DFT results

Calculations on a neutral Si vacancy in CaAl2Si2 (P63/mmc) (30-atom cell) with DFT (LDA) yield a DOS within ~0.4 eV of E_F of 0.256 states/eV per atom.

Calculations on Re substituting for W in W2B (I4/mcm) (1 in 16) with DFT-HSE06 yield an energy of substitution of 0.0 eV.